| formula | symmetry | functional | total magnetic moment per atom [μB per atom] |
|---|---|---|---|
| TiMnAl | Amm2 | r²SCAN | 0.21 |